First-principles data

Lu3Pd2Ga9 (130) (No. 71)
functional: PBEsol
surface formation energy: 1.19 J/m2